Calculated properties

formula, symmetry, system, theory, result
HgSc4As4Se, R3m, -, HSE06, calculated band-gap energy 2.13 eV
Al1 Ca3 Li2, #123, -, PET-MAD-S 1.6 (machine-learned potential), "C44 21.34 GPa; Poisson's ratio (Voigt–Reuss–Hill average) 0.221; isotropic aggregate V_P 5.317 km/s; speed of sound (shear waves, polycrystal) 3.184 km/s; elastic Debye temperature θ_D 339.3 K"
Fe2 Gd1 Si2, #139, -, PBEsol+SOC, density of states N(E) averaged over approximately E_F ± 0.2 eV 0.924 states/eV per atom; maximum spin magnetic moment on a single atom 6.768 μB; maximum absolute m_orb over all atomic sites 0.021 μB
As2 Mg1 O6, #162, uniaxial [11-20] strain of -1.6%, r2SCAN, V/N 9.9 Å³/atom